HSE06 run on Ga₈Sb₇N [F-43m] finished: theoretical VBM–CBM gap = 0.00 eV
r2SCAN run on ordered ZnGeAs₀.₅P₁.₅ [C2] finished: D_calc = 4.49 g/cm^3, decomposition energy ΔE_d (compound minus competing phases) = 3 meV per atom, cohesive energy = 3.23 eV atom⁻¹
r2SCAN run on Mn2SbTe [P-6m2] finished: D_calc = 6.37 g/cm^3, decomposition energy ΔE_d (compound minus competing phases) = 108 meV per atom, cohesive energy = 3.13 eV atom⁻¹, DOS(E_F) = 0.32 per eV per atom
r2SCAN run on MgHf3N4 [Pm-3m] finished: orientationally averaged coefficient of linear thermal expansion α_L at room temperature from fully quasiharmonic r²SCAN calculations = 6.6 ppm/K, proportion of the positive part of the thermal expansion coefficient α at room temperature cancelled by phonons with Grüneisen parameter γ < 0, from the r2SCAN functional = 0.00 %
r²SCAN+rVV10 run on SnRb₄Cl₆ [R-3c] finished: net magnetic moment μ = 0.00 μ_B/atom
r2SCAN run on Ti₃HfN(011) slab [Pmn2₁] finished: E_surf = 2.37 J/m2
r²SCAN+rVV10 run on Al₃AgCa₃Ge₂ [P-62m] finished: V/N = 20.8 Å³ per atom
HSE06 run on VCaO₂ [R-3m] finished: formation energy = -2.73 eV atom⁻¹
PBEsol run on TiHf₂N [Immm] finished: V/N = 15.9 Å³ per atom
r2SCAN run on Au₃RhZr₂(110) slab [P4mm] finished: vacuum work function = 4.40 eV
r2SCAN run on Bi4P3Te [Pm], (001) surface finished: E_surf = 0.21 J/m2
r2SCAN run on GaNiSi(100) slab [F-43m], without spin polarization finished: vacuum work function = 4.41 eV